DFT results

rhombohedral cesium potassium platinum hydride (CsKPtH2) (R3m, no. 160); r2SCAN+rVV10; closest Pt–H contact distance: 1.64 Å; closest K–H contact distance: 2.75 Å; closest Cs–H contact distance: 2.89 Å
orthorhombic tantalum iron boride (TaFeB2) (Pnma, no. 62); r²SCAN; closest B–B contact distance: 1.79 Å; closest Fe–B contact distance: 2.07 Å; closest Ta–B contact distance: 2.41 Å
monoclinic C5H12ClN3O2 (P21, no. 4); r2SCAN+rVV10; closest H–N contact distance: 1.01 Å; closest C–H contact distance: 1.09 Å; closest C–O contact distance: 1.24 Å; closest H–Cl contact distance: 2.11 Å
tetragonal intermetallic Nb2RhPd (P4/mmm, no. 123); r²SCAN; closest Nb–Rh contact distance: 2.77 Å; closest Pd–Pd contact distance: 2.82 Å